Simulation summary

Task: estimate the SevenNet-l3i5 (machine-learned potential) result for Pt2Ru2GeSi [R3m, #160].
Answer: bulk modulus K 197 GPa

Task: estimate the MACE-MPA-0 (machine-learned potential) result for HfNbSiGeO8 [I-4m2, #119].
Answer: enthalpy of formation -2.74 eV atom⁻¹

Task: estimate the DFT (PBE) result for Sr2Pt5Cd5 [P-6m2].
Answer: enthalpy of formation -0.47 eV atom⁻¹

Q: What does PBE+D3(BJ) give for PdAsSe [Immm, #71] (P = 5 GPa)?
A: The cell length a is 3.638 Å, the b-axis length is 5.369 Å, the unit-cell edge length c is 10.54 Å, the volumetric mass density is 8.403 g/cc, the average nearest-neighbor distance is 2.620 Å and the minimum first-shell coordination distance d_min of Pd is 2.607 Å.
Experimentally, PdAsSe (kalungaite, Pa-3) at ambient pressure has a density of 7.59 g/cm³ (calculated from X-ray cell, natural mineral).

Q: What does HSE06@PBE give for Cd2ZnS2Se [Imm2, #44] (-3.6% strain along [010], no Poisson relaxation)?
A: The theoretical min. direct gap is 2.123 eV.

Task: estimate the WC result for CdP2 [I4122, #98] (shear strain of +1.5% between the [110] and [001] directions).
Answer: hole effective mass (harmonic mean over directions) 0.546 mₑ

Q: What does r2SCAN+rVV10 give for TaN [P63/mmc, #194]?
A: The enthalpy of formation is -1.15 eV atom⁻¹.
In experiments on TaN (hexagonal), the formation enthalpy is -251 kJ/mol (298 K).

Q: What does DFT (PBE) give for Ge3SiO8 [C2/m]?
A: The electron effective mass is 0.29 mₑ.

Task: estimate the RPBE result for L12 Pd3Au [Pm-3m, #221].
Answer: D(E) averaged from about 0.2 eV below to about 0.2 eV above EF 1.285 states/eV per atom

Q: What does PBE0@PBE give for Ga4NP3 [P-4m2] (+6.75% shear strain between [100] and [001])?
A: The theoretical min. direct gap is 1.785 eV.

Q: What does DFT (PBEsol) give for LaBiIn2O6 [R32, #155]?
A: The theoretical band gap is 1.95 eV.

Q: What does CHGNet 0.3.0+D3(BJ) (machine-learned potential) give for Mg3Zn5O8 [Imm2, #44] (+1.5% (010) biaxial strain)?
A: The mean atomic volume is 12.7 Å^3/atom.

Task: estimate the MACE-MPA-0 (machine-learned potential) result for MgZn2SeTe2 [Cm].
Answer: bulk modulus K 43 GPa

Task: estimate the MACE-MPA-0 (machine-learned potential) result for Fe2CoPt [Pmm2, #25] (remark: doubtful: it relaxed to a cell whose proportions differ from the given one's by over 8%).
Answer: bulk modulus K 191 GPa

Task: estimate the PET-OMAD-S+D3(BJ) (machine-learned potential) result for wurtzite AlN.
Answer: enthalpy of formation -1.55 eV atom⁻¹
As measured, it has a formation enthalpy of -76.5 kcal/mol (298 K).

Task: estimate the rVV10 result for Sn2TiMo2S10 [P-3m1, #164].
Answer: D(E) averaged from about 0.4 eV below to about 0.4 eV above EF 0.374 states/eV per atom